DB_N (Si–N–Si site) in the vicinity of the SiO2-on-Si3N4 interface, 3.7 Å into the amorphous Si3N4 from interface 2 | HSE06 (remark: one site in one model; a metastable level; the glass itself may hold the carrier; the defect moves or rebonds away from this site; this method missed its lab check) | Et − Ev (+2/+1), a-Si3N4 0.75 eV | Et − Ev (+1/0), a-Si3N4 0.57 eV